Calculated properties

## P21/c Hf0.75Zr0.25O2 with 3.12% of the cations replaced by Sr, charge-balanced by O vacancies at 1.56% site concentration, fully relaxed, single Hf23Zr8SrO63 SQS
r2SCAN+rVV10 results
mean strain-clamped static permittivity, electronic plus ionic: 18.0
lowest principal static κ at fixed strain: 15.0
intermediate principal static dielectric constant (strain-clamped): 18.9
largest principal low-frequency dielectric constant, clamped (fixed strain): 20.2

## rock salt MgO, Mg-site C
DD-RSH-CAM results
remark: the host's gap may be too wide
trap level E_t − E_v (2+/1+): 4.67 eV
trap depth E_c − E_t (2+/1+): 3.86 eV
trap level E_t − E_v (1+/0): 5.69 eV
trap depth E_c − E_t (1+/0): 2.83 eV
trap level E_t − E_v (0/2-): 6.00 eV
trap depth E_c − E_t (0/2-): 2.53 eV

## perovskite modification of PbSnO3, fully relaxed, R3c, pseudocubic setting, a ≤ b ≤ c
LDA results
remark: the same calculation in r2SCAN+rVV10 missed its lab check; the cell is polar, so this may be a frozen ferroelectric's response
soft-mode frequency ω_s in the a direction: 66 1/cm
soft TO mode frequency for E ∥ b: 66 1/cm
soft-mode frequency along the c axis: 66 1/cm
soft-mode dielectric strength normalised to the sum over all polar phonons (E ∥ a): 0.25
soft-mode fraction of the ionic dielectric tensor component ε_ion,bb: 0.19
proportion of the ionic dielectric response along c arising from the soft phonon: 0.19

## reaction of [Fe(H2O)6]³⁺ with HS⁻ in water to give [Fe(HS)(H2O)5]²⁺ and H2O, ligand, in any protonation state: sulfide
r2SCAN-D4/SMD//B3LYP-D4 with no outer waters results
remark: the same calculation in ωB97M-V/SMD missed its lab check; the method's mean absolute error on like measurements is 8.8 log units
lg K for complex formation at 25 °C: 24.5